DFT results

Task: estimate the HSEsol result for CsK5P2 (P3m1) (on the lattice of RbK5P2) (remark: doubtful).
Answer: hole mass (harmonic mean over directions) 1.875 m_e

Q: What does PET-OMat-S (machine-learned potential) give for trigonal RhNiF6 (P312, No. 149)?
A: The elastic constant C44 is 47.48 GPa, the Poisson's ratio (Hill average) is 0.275, the longitudinal speed of sound in a polycrystal is 4.880 km/s, the transverse speed of sound in a polycrystal is 2.719 km/s and the elastic Debye temperature is 393.4 K.

Q: What does HSE06+D3 give for C18H4F4N4O4 (P-1) (remark: doubtful)?
A: The electron effective mass is 3.97 electron masses.

Q: What does DFT-HSE06 give for tetragonal InCdCu2Ag2Sc2 (P-4m2, No. 115)?
A: The calculated band gap is 0.00 eV.

Q: What does DFT-PBEsol give for tetragonal NaRbPo (P4/nmm, No. 129) (remark: doubtful)?
A: The static dielectric constant is 9.3.

Q: What does DFT-PBEsol give for rhombohedral RhKF6 (R-3, No. 148) ((10-10)-plane biaxial strain: -2%)?
A: The magnetic moment is 0.25 μB per atom.

Task: estimate the DFT-HSE06 result for ilmenite TiNiO3 (under an applied pressure of 8 GPa).
Answer: calculated band gap 4.00 eV

Task: estimate the PET-OMat-S (machine-learned potential) result for Sn4Ge7C5 (Pm) (remark: without LO-TO splitting).
Answer: highest zone-center phonon 1078 cm⁻¹